Simulation summary

An O atom (neighbours Ga at 1.84 Å (which has 3 O), Zn at 1.84 Å (3 O), In at 2.07 Å (5 O); 2.57 Å from the defect) at an O vacancy holding one H (charge +1; as H on metal; the missing O was bonded to 1 Ga and 3 Zn; nearest metals Ga at 1.7 Å, Zn at 2.0 Å, Zn at 2.3 Å, Zn at 2.6 Å and Ga at 3.8 Å) in amorphous InGaZnO4 of low density (4.75 g/cm³) was studied in r²SCAN (remark: not checked against measurements; a learned potential made the glass; without the cell's charged background, about 0.2 eV higher per unit of positive charge; with the core hole its sign may differ), where its initial-state ΔBE(O 1s) vs. the O mean in the defect-free film equals 0.19 eV and its O 1s BE shift (initial state only, same atom, defective minus pristine) equals 0.65 eV.

Within r²SCAN, an O atom (bonded to 1 In, 1 Ga and 2 Zn; 2.52 Å from the defect) at an O vacancy holding two H (charge +2; as one H on metal and a hydroxyl; the missing O was bonded to 1 Ga and 3 Zn; nearest metals Ga at 1.7 Å, Zn at 2.0 Å, Zn at 2.1 Å, Zn at 2.4 Å and Ga at 3.3 Å) in amorphous 1:3:6 indium-gallium-zinc oxide (remark: not checked against measurements; a learned potential made the glass; includes a lasting rearrangement of the glass; without the cell's charged background, about 0.2 eV higher per unit of positive charge; with the core hole its sign may differ) is found to have an initial-state ΔBE(O 1s) vs. the O mean in the defect-free film of 0.58 eV and an O 1s BE shift (initial state only, same atom, defective minus pristine) of 0.09 eV.

An O atom (bonded to 4 In; 3.06 Å from the defect) at an O vacancy (charge 0; the missing O was bonded to 4 In; nearest metals In at 1.9 Å, In at 2.1 Å, In at 2.3 Å, In at 2.3 Å and In at 3.4 Å) in amorphous 10:1:1 indium-gallium-zinc oxide was studied in r²SCAN (remark: not checked against measurements; a learned potential made the glass; with the core hole its sign may differ), where its initial-state ΔBE(O 1s) vs. the O mean in the defect-free film equals 0.32 eV and its O 1s BE shift (initial state only, same atom, defective minus pristine) equals 0.14 eV.

An O atom (bonded to 2 In and 2 Zn; 3.26 Å from the defect) at an O vacancy (charge 0; the missing O was bonded to 1 In, 1 Ga and 2 Zn; nearest metals Ga at 1.8 Å, Zn at 1.9 Å, Zn at 2.4 Å, In at 2.5 Å and In at 3.4 Å) in amorphous 3:1:2 indium-gallium-zinc oxide was studied in r²SCAN (remark: not checked against measurements; a learned potential made the glass; with the core hole its sign may differ), where its initial-state ΔBE(O 1s) vs. the O mean in the defect-free film equals 0.11 eV and its O 1s BE shift (initial state only, same atom, defective minus pristine) equals 0.18 eV.

Within r²SCAN, an O atom (bonded to 3 In; 3.20 Å from the defect) at interstitial H (charge +1; as a hydroxyl; nearest metals In at 2.5 Å, In at 2.5 Å, In at 2.6 Å, In at 2.7 Å and In at 2.8 Å) in am-In2O3 (remark: not checked against measurements; a learned potential made the glass; without the cell's charged background, about 0.2 eV higher per unit of positive charge; with the core hole its sign may differ) is found to have an initial-state ΔBE(O 1s) vs. the O mean in the defect-free film of -0.05 eV and an O 1s BE shift (initial state only, same atom, defective minus pristine) of 0.17 eV.

An O atom (neighbours Zn at 1.97 Å (which has 3 O), Ga at 1.97 Å (5 O), Zn at 2.03 Å (4 O), In at 2.19 Å (6 O); 2.66 Å from the defect) at an O vacancy holding one H (charge -1; as H on metal; the missing O was bonded to 1 Ga and 2 Zn; nearest metals Zn at 1.6 Å, Zn at 1.7 Å, Zn at 2.1 Å, Zn at 2.2 Å and Zn at 3.3 Å) in amorphous In-Ga-Zn oxide (In:Ga:Zn = 1:1:4) was studied in r²SCAN (remark: not checked against measurements; a learned potential made the glass; it may ionize in a larger cell; metals trap two of the electrons, and in HSE06 such forms are almost never as stable as charge +1; includes a lasting rearrangement of the glass; without the cell's charged background, about 0.2 eV higher per unit of positive charge; with the core hole its sign may differ), where its initial-state ΔBE(O 1s) vs. the O mean in the defect-free film equals 0.08 eV and its O 1s BE shift (initial state only, same atom, defective minus pristine) equals 0.41 eV.

Within r²SCAN, an O atom (neighbours In at 2.09 Å (which has 5 O), In at 2.18 Å (5 O), In at 2.27 Å (5 O), In at 2.41 Å (5 O); 2.61 Å from the defect) at an O vacancy (charge 0; the missing O was bonded to 2 In and 1 Ga; nearest metals In at 1.6 Å, In at 1.8 Å, Ga at 2.8 Å, In at 3.2 Å and In at 3.9 Å) in amorphous 4:1:1 indium-gallium-zinc oxide (remark: not checked against measurements; a learned potential made the glass; includes a lasting rearrangement of the glass; with the core hole its sign may differ) is found to have an initial-state ΔBE(O 1s) vs. the O mean in the defect-free film of 0.47 eV and an O 1s BE shift (initial state only, same atom, defective minus pristine) of 0.60 eV.

Within r²SCAN, an O atom (bonded to 1 In and 3 Zn; 3.41 Å from the defect) at an O vacancy (charge 0; the missing O was bonded to 1 In, 1 Ga and 2 Zn; nearest metals In at 1.5 Å, Zn at 2.2 Å, Zn at 2.3 Å, Ga at 2.7 Å and Zn at 3.5 Å) in amorphous 1:1:2 indium-gallium-zinc oxide (remark: not checked against measurements; a learned potential made the glass; with the core hole its sign may differ) is found to have an initial-state ΔBE(O 1s) vs. the O mean in the defect-free film of 0.04 eV and an O 1s BE shift (initial state only, same atom, defective minus pristine) of -0.12 eV.

An O atom (bonded to 1 In, 1 Ga and 2 Zn; 2.64 Å from the defect) at an O vacancy holding one H (charge -1; as H on metal; the missing O was bonded to 1 In, 1 Ga and 2 Zn; nearest metals Zn at 1.9 Å, Ga at 1.9 Å, In at 2.2 Å, Zn at 2.3 Å and Zn at 3.4 Å) in amorphous In-Ga-Zn oxide (In:Ga:Zn = 5:1:6) was studied in r²SCAN (remark: not checked against measurements; a learned potential made the glass; it may ionize in a larger cell; metals trap two of the electrons, and in HSE06 such forms are almost never as stable as charge +1; without the cell's charged background, about 0.2 eV higher per unit of positive charge; with the core hole its sign may differ), where its initial-state ΔBE(O 1s) vs. the O mean in the defect-free film equals 0.05 eV and its O 1s BE shift (initial state only, same atom, defective minus pristine) equals 0.04 eV.

An O atom (bonded to 3 Ga; 2.19 Å from the defect) at interstitial H (charge -1; as H on metal; nearest metals Ga at 1.6 Å, Ga at 1.7 Å, Ga at 2.5 Å, Ga at 2.6 Å and Ga at 3.2 Å) in am-Ga2O3 was studied in r²SCAN (remark: not checked against measurements; a learned potential made the glass; usually not the lowest form at this charge; without the cell's charged background, about 0.2 eV higher per unit of positive charge; with the core hole its sign may differ), where its initial-state ΔBE(O 1s) vs. the O mean in the defect-free film equals -0.11 eV and its O 1s BE shift (initial state only, same atom, defective minus pristine) equals -0.63 eV.

Within r²SCAN, an O atom (bonded to 1 In and 3 Zn; 3.57 Å from the defect) at an O vacancy holding two H (charge 0; as two H on metals; the missing O was bonded to 1 In and 3 Zn; nearest metals Zn at 2.0 Å, Zn at 2.1 Å, In at 2.4 Å, Zn at 2.6 Å and Zn at 2.6 Å) in amorphous In-Zn-O with In:Zn = 1:5 (remark: not checked against measurements; a learned potential made the glass; with the core hole its sign may differ) is found to have an initial-state ΔBE(O 1s) vs. the O mean in the defect-free film of 0.31 eV and an O 1s BE shift (initial state only, same atom, defective minus pristine) of -0.05 eV.

An O atom (bonded to 3 In and 1 Zn; 3.06 Å from the defect) at interstitial H (charge +1; as a hydroxyl; nearest metals Zn at 2.3 Å, Zn at 2.5 Å, In at 2.6 Å, Zn at 2.9 Å and In at 2.9 Å) in amorphous In-Zn-O with In:Zn = 1:1 was studied in r²SCAN (remark: not checked against measurements; a learned potential made the glass; without the cell's charged background, about 0.2 eV higher per unit of positive charge; with the core hole its sign may differ), where its initial-state ΔBE(O 1s) vs. the O mean in the defect-free film equals 0.03 eV and its O 1s BE shift (initial state only, same atom, defective minus pristine) equals 0.09 eV.

An O atom (bonded to 1 In and 2 Ga; 3.35 Å from the defect) at an O vacancy (charge +2; the missing O was bonded to 1 In and 2 Ga; nearest metals Ga at 2.4 Å, In at 2.5 Å, Ga at 2.9 Å, Ga at 2.9 Å and Ga at 3.3 Å) in amorphous 1:4:1 indium-gallium-zinc oxide was studied in r²SCAN (remark: not checked against measurements; a learned potential made the glass; without the cell's charged background, about 0.2 eV higher per unit of positive charge; with the core hole its sign may differ), where its initial-state ΔBE(O 1s) vs. the O mean in the defect-free film equals 0.75 eV and its O 1s BE shift (initial state only, same atom, defective minus pristine) equals 0.56 eV.

An O atom (bonded to 2 In and 1 Ga; 3.49 Å from the defect) at interstitial H (charge -1; as H on metal; nearest metals In at 1.9 Å, In at 2.0 Å, In at 2.4 Å, Ga at 2.7 Å and Ga at 3.2 Å) in amorphous In-Ga oxide (In:Ga = 2:1) was studied in r²SCAN (remark: not checked against measurements; a learned potential made the glass; usually not the lowest form at this charge; without the cell's charged background, about 0.2 eV higher per unit of positive charge; with the core hole its sign may differ), where its initial-state ΔBE(O 1s) vs. the O mean in the defect-free film equals -0.17 eV and its O 1s BE shift (initial state only, same atom, defective minus pristine) equals -0.03 eV.

Within r²SCAN, an O atom (bonded to 3 Ga; 3.08 Å from the defect) at interstitial H (charge -1; as H on metal; nearest metals Ga at 1.6 Å, Ga at 2.4 Å, Ga at 2.9 Å, Ga at 3.0 Å and Zn at 3.1 Å) in amorphous Ga-Zn oxide (Ga:Zn = 5:1) (remark: not checked against measurements; a learned potential made the glass; usually not the lowest form at this charge; without the cell's charged background, about 0.2 eV higher per unit of positive charge; with the core hole its sign may differ) is found to have an initial-state ΔBE(O 1s) vs. the O mean in the defect-free film of -0.04 eV and an O 1s BE shift (initial state only, same atom, defective minus pristine) of -0.37 eV.

An O atom (neighbours Ga at 1.91 Å (which has 5 O), In at 2.09 Å (5 O), In at 2.35 Å (6 O), In at 2.40 Å (6 O); 2.88 Å from the defect) at an O vacancy (charge +2; the missing O was bonded to 2 In and 1 Ga; nearest metals In at 2.1 Å, Ga at 2.4 Å, In at 2.8 Å, In at 3.1 Å and In at 3.5 Å) in amorphous In-Ga-O with In:Ga = 3:1 was studied in r²SCAN (remark: not checked against measurements; a learned potential made the glass; includes a lasting rearrangement of the glass; without the cell's charged background, about 0.2 eV higher per unit of positive charge; with the core hole its sign may differ), where its initial-state ΔBE(O 1s) vs. the O mean in the defect-free film equals 0.20 eV and its O 1s BE shift (initial state only, same atom, defective minus pristine) equals 0.67 eV.

Within r²SCAN, an O atom (bonded to 2 In and 2 Zn; 3.20 Å from the defect) at an O vacancy holding two H (charge 0; as two H on metals; the missing O was bonded to 3 In and 1 Zn; nearest metals In at 2.0 Å, In at 2.5 Å, Zn at 2.5 Å, In at 2.7 Å and In at 2.8 Å) in amorphous 5:1:3 indium-gallium-zinc oxide (remark: not checked against measurements; a learned potential made the glass; includes a lasting rearrangement of the glass; with the core hole its sign may differ) is found to have an initial-state ΔBE(O 1s) vs. the O mean in the defect-free film of -0.03 eV and an O 1s BE shift (initial state only, same atom, defective minus pristine) of 0.28 eV.